DFT results

Al6Rh2IrCo2Ru (Pmm2) by PET-OMat-S (machine-learned potential) => formation energy per atom -0.84 eV atom⁻¹
Ni3MnTe2Se2 (Cmm2) by PBEsol => formation energy per atom -0.26 eV atom⁻¹
Hg4Sr2Ba (Immm) by r²SCAN => formation energy per atom -0.57 eV atom⁻¹
Cu3IrCd8 (Pm-3m) by PET-OMat-S (machine-learned potential) => formation energy per atom 0.12 eV atom⁻¹
CsLuCl2Br2 (R3m) by r²SCAN => formation energy per atom -2.21 eV atom⁻¹
Sn4AuPt2 (R-3m) by r²SCAN+rVV10 (remark: doubtful: it includes the strain energy of another functional's geometry) => formation energy per atom -0.45 eV atom⁻¹
SnPd5Re (P4/mmm) by PET-OMat-S (machine-learned potential) => formation energy per atom -0.06 eV atom⁻¹
Sr2ZrRuO6 (I4/m) by PBEsol => formation energy per atom -2.64 eV atom⁻¹
Au2MgCa2 (Immm) by LDA (remark: doubtful: it includes the strain energy of another functional's geometry) => formation energy per atom -0.70 eV atom⁻¹
AlGa3NSb3 (Pmm2) by PBEsol+D3 (remark: doubtful: it includes the strain energy of another functional's geometry) => formation energy per atom -0.03 eV atom⁻¹
ordered ZrTaSi0.25Ge0.75 (Pm) by HSE06 => formation energy per atom -0.78 eV atom⁻¹
NbAuGa (P-6m2) by OFR2 => formation energy per atom -0.21 eV atom⁻¹
C2H4P4 (Cc) by HSE06+D3(BJ) (remark: doubtful: it includes the strain energy of another functional's geometry) => formation energy per atom 0.18 eV atom⁻¹
Zn12Mo (Im-3) by PET-OMat-S (machine-learned potential) => formation energy per atom 0.09 eV atom⁻¹
Sr4Rh2Au2CN (I4/mmm) by OFR2 (remark: doubtful: it includes the strain energy of another functional's geometry) => formation energy per atom -0.57 eV atom⁻¹
SnH7N3O3 (P21/c) by rVV10 => formation energy per atom -0.18 eV atom⁻¹
NiFe2Mn (P4/mmm) by MACE-MPA-0 (machine-learned potential) => formation energy per atom 0.02 eV atom⁻¹
Al3Sc5 (I4/mcm) by GAM => formation energy per atom -0.25 eV atom⁻¹
PdRuHf2P2 (P-4m2) by TPSS => formation energy per atom -0.70 eV atom⁻¹
Li2SrPH (Cmcm) by r²SCAN => formation energy per atom -0.88 eV atom⁻¹
KAlZr2O6 (Pmmm) by r²SCAN => formation energy per atom -3.11 eV atom⁻¹
Hf5In (Cmmm) by MACE-MPA-0 (machine-learned potential) => formation energy per atom -0.09 eV atom⁻¹
TaRuFeTl (F-43m) by PBEsol => formation energy per atom 0.13 eV atom⁻¹
Mg2Hg2Zn3CuS8 (Pm) by PBEsol => formation energy per atom -0.67 eV atom⁻¹
In4AgNi2 (R-3m) by MACE-MPA-0 (machine-learned potential) => formation energy per atom -0.06 eV atom⁻¹
ZnCoSe2 (P-4m2) by LDA (remark: not the ground state; doubtful: it includes the strain energy of another functional's geometry) => formation energy per atom -0.05 eV atom⁻¹
FeTiO3 (Pm-3m) by r²SCAN (remark: doubtful) => formation energy per atom -1.53 eV atom⁻¹; vs measured: FeTiO3 (ilmenite, R-3): formation enthalpy = -1233.3 kJ/mol (298 K)
Co3Ru7 (P-6m2) by PET-OMat-S (machine-learned potential) => formation energy per atom 0.10 eV atom⁻¹
Al2W3Nb2Ta (C2) by optB88-vdW => formation energy per atom -0.10 eV atom⁻¹
LiBrF6 (R-3m) by PBEsol => formation energy per atom -1.48 eV atom⁻¹
Cu2AgPSe4 (P-42m) by PBEsol => formation energy per atom 0.06 eV atom⁻¹
C6H10BrNO2 (P-1) by rVV10 => formation energy per atom -0.38 eV atom⁻¹